With DFT-r2SCAN, we obtain for KYPdSn (space group F4̄3m, #216) a volumetric mass density of 6.46 g/cm3, a formation energy with respect to competing phases of 424 meV per atom and an atomisation energy per atom of 3.40 eV per atom. With r2SCAN+D4, we obtain for AsTeCl (space group P3m1, #156) a volumetric mass density of 4.89 g/cm3. With DFT-r2SCAN, we obtain for NaLiLu2O4 (space group Pmma) a volumetric mass density of 7.52 g/cm3, a formation energy with respect to competing phases of 18 meV per atom and an atomisation energy per atom of 5.94 eV per atom. With DFT-PBE, we obtain for InCl (indium(I) chloride) (space group Pnma, #62) a volumetric mass density of 3.99 g/cm3, a formation energy with respect to competing phases of 4 meV per atom and an atomisation energy per atom of 2.73 eV per atom. Experimentally, InCl (P213) has a density of 4.19 g/cm³ (yellow form) and a cohesive energy of 2.95 eV per atom.